Computed values

| Compound | Space group | Case | Method | Result |
|---|---|---|---|---|
| Zr2Co3Al | P63/mmc, no. 194 | - | r2SCAN meta-GGA | principal EFG component V_zz at the Zr site 4.73 ×10²¹ V/m²; Zr quadrupolar asymmetry parameter η_Q 0.51; magnitude of the Zr quadrupole coupling constant 20.1 MHz; highest Zr NQR frequency 5.77 MHz; principal EFG component V_zz at the Co site 2.45 ×10²¹ V/m²; Co quadrupolar asymmetry parameter η_Q 0.78 |
| Ba3Rh4Ge16 | I4/mmm, no. 139 | - | r2SCAN meta-GGA | principal EFG component V_zz at the Rh site 2.87 ×10²¹ V/m²; Rh quadrupolar asymmetry parameter η_Q 0.18 |
| Cs2BeSe2 | Cmmm | - | r2SCAN+rVV10 | VB1–VB2 splitting 0.35 eV |
| Ca4Te2SeS | P2/m | - | r2SCAN+rVV10 | average QTAIM atomic volume of Ca 14.1 Å^3; average QTAIM atomic volume of Te 45.9 Å^3; average QTAIM atomic volume of Se 39.0 Å^3; average QTAIM atomic volume of S 36.2 Å^3 |
| Sr6RhAu2N | P21/c, no. 14 | - | r2SCAN meta-GGA | density of states at the Fermi energy 0.48 per eV per atom |
| Mn2Pd9Al | P4/mmm | - | r2SCAN meta-GGA | maximum spin moment within an atomic sphere 4.17 μ_B |
| Sr8Sb5Br | I-4, no. 82 | - | r2SCAN+rVV10 | VB1–VB2 splitting 0.00 eV |
| CrPa4O10 | P-1 | - | r2SCAN meta-GGA | saturation magnetization 0.12 T; spin polarisation at the Fermi level -98 % |
| CsAg2GaF6 | R-3, no. 148 | - | r2SCAN meta-GGA | m_n* parallel to the (001) plane 0.48 m_e; m_e*[001] 0.52 m_e |
| Rb3KTh2Se6 | C2/m, no. 12 | - | r2SCAN+rVV10 | average QTAIM atomic volume of Rb 29.6 Å^3; average QTAIM atomic volume of K 21.1 Å^3; average QTAIM atomic volume of Th 22.8 Å^3; average QTAIM atomic volume of Se 41.7 Å^3 |
| Li4(O2)9 | P21/c, no. 14 | - | r2SCAN meta-GGA | C11 43.5 GPa; C12 6.5 GPa; C13 11.6 GPa; C22 10.4 GPa; C23 8.9 GPa; C33 16.4 GPa |
| Tl2Mn3O8 | C2/m | - | HSE06 hybrid DFT | maximum absolute site-projected moment within Mn spheres 3.30 μ_B |
| Rb5NaF6 | C2/m, no. 12 | - | r2SCAN meta-GGA | VB1–VB2 splitting 0.00 eV |
| SrPdSn4 | Cmcm, no. 63 | - | r2SCAN meta-GGA | shortest Pd–Sn bond length 2.68 angstrom; shortest Sn–Sn distance 3.10 angstrom; shortest Sr–Sn bond length 3.38 angstrom |
| KCuO2 | Cmcm | - | r2SCAN meta-GGA | hole effective mass along the c axis 1.2 m_e; hole effective mass along b 11 m_e |
| Ba4Ge3S9Cl2 | P63, no. 173 | - | r2SCAN+rVV10 | per-atom electron population of the occupied Ba(5p) states 6.0; occupied Ba 5p band center relative to the valence band maximum -11.51 eV; per-atom electron population of the occupied Ge(4s) states 1.2; occupied Ge 4s band center relative to the valence band maximum -9.60 eV; per-atom electron population of the occupied Ge(4p) states 2.2; per-atom electron population of the occupied S(3p) states 4.8 |
| La2Ag3Al4Sn | P-4m2, no. 115 | - | r2SCAN meta-GGA | partial DOS of La 5d states at E_F per eV and La atom 0.76; partial DOS of La 4f states at E_F per eV and La atom 0.074; partial DOS of Ag 4d states at E_F per eV and Ag atom 0.060; partial DOS of Al 3p states at E_F per eV and Al atom 0.30; partial DOS of Sn 5s states at E_F per eV and Sn atom 0.026; partial DOS of Sn 5p states at E_F per eV and Sn atom 0.19 |
| Y8P4S3 | C2/m, no. 12 | - | r2SCAN meta-GGA | average QTAIM atomic volume of Y 17.9 Å^3; average QTAIM atomic volume of P 30.6 Å^3; average QTAIM atomic volume of S 28.0 Å^3 |
| YMg8Ag4 | I4/mmm, no. 139 | - | r2SCAN meta-GGA | shortest Ag–Ag distance 2.81 angstrom; shortest Mg–Ag bond length 2.84 angstrom; shortest Y–Mg bond length 3.35 angstrom |
| HfPdAl | P-62c | - | r2SCAN meta-GGA | absorptive part ε_2 of the interband dielectric function averaged from 800 to 2500 nm 33 |
| UWB4 | Cmmm | - | r2SCAN meta-GGA | average QTAIM charge of U 1.62 e; average QTAIM charge of W 0.79 e; average QTAIM charge of B -0.60 e |
| NbPt6Sn | P4/mmm, no. 123 | - | r2SCAN meta-GGA | C11 333 GPa; C12 190 GPa; C13 185 GPa; C33 314 GPa; C44 57.4 GPa; C66 99.4 GPa |
| YAu2Sn | P63/mmc, no. 194 | - | r2SCAN meta-GGA | ε_2 at 0.5 eV excluding the intraband (Drude) term 84; ε_2 at 0.75 eV excluding the intraband (Drude) term 49; ε_2 at 1 eV excluding the intraband (Drude) term 26; ε_2 at 1.25 eV excluding the intraband (Drude) term 15; ε_2 at 1.5 eV excluding the intraband (Drude) term 12; ε_2 at 2 eV excluding the intraband (Drude) term 22 |
| LiMgPSe4 | I-4 | - | r2SCAN+rVV10 | shortest P–Se bond length 2.21 angstrom; shortest Li–Se bond length 2.52 angstrom; shortest Mg–Se bond length 2.58 angstrom |
| CaGe2NbO7 | C2, no. 5 | - | r2SCAN meta-GGA | C44 40.9 GPa; C55 74.2 GPa; C66 55.1 GPa; C15 -9.7 GPa; C25 37.5 GPa; C35 14.8 GPa |
| C6H10MnN8O | P-1 | - | r2SCAN+rVV10 | energy above hull (E_hull) 269 meV atom⁻¹; atomization energy per atom 4.49 eV per atom; theoretical density 1.76 g cm⁻³ |
| U2Ru2Sn | P4/mbm, no. 127 | 99Ru Mössbauer spectrum | r2SCAN meta-GGA | isomer shift (IS) at the Ru site relative to Ru metal 0.11 mm/s; quadrupole coupling eQV_zz at the Ru site -0.91 mm/s; principal EFG component V_zz at the Ru site -11.8 ×10²¹ V/m²; Ru quadrupolar asymmetry parameter η_Q 0.65 |
| CaMg2Cu | P4/nmm, no. 129 | - | r2SCAN meta-GGA | perceptual lightness L* 92; CIELAB red-green coordinate a* -2; color parameter b* 3; C* value in CIELAB color space 4 |
| ErNi4P2 | P42/mnm, no. 136 | - | r2SCAN meta-GGA | unscreened Drude plasma energy 2.84 eV; smallest principal value of unscreened ħω_p 2.62 eV; ħω of the lowest plasmon 19.30 eV; −ε′/ε″ (633 nm) 0.26; opaque-surface solar absorptance α_sol 43 %; visible transmittance T_vis at a film thickness of 10 nm 36 % |
| NASICON-type RbHf2(PO4)3 | - | - | r2SCAN meta-GGA | shortest P–O bond length 1.53 angstrom; shortest Hf–O bond length 2.06 angstrom; shortest Rb–O bond length 2.94 angstrom |
| B2SeS2 | I41md, no. 109 | - | r2SCAN meta-GGA | compression modulus 77 GPa |
| C2H3CdCl2N3S | P21/c | - | r2SCAN+rVV10 | C11 18.2 GPa; C12 16.1 GPa; C13 15.7 GPa; C22 58.9 GPa; C23 17.5 GPa; C33 30.4 GPa |